| compound | method | work of separation [J/m^2] | minimum distance across the interface d_min [Å] |
|---|---|---|---|
| Ca2Si (001) on top of t-HfO2 (001) | r2SCAN+rVV10 | 1.31 | 2.33 |